Calculated properties

initially unterminated α-Al₂O₃(0001) carrying O-to-2 F replacements at 0.7 per nm², recoil ejection of F from the surface, 14.97 eV primary knock-on atom F, 2.33 Å deeper than the outermost atom, 3 F–Al bonds to the slab, directed along the normal toward vacuum, 1.37 nm² cell, 0 K, one simulation
functional: r2SCAN molecular dynamics
force pulling the F back (at 43.19 fs): 1.17 eV/Å
force pulling the F back (at 52.34 fs): 0.69 eV/Å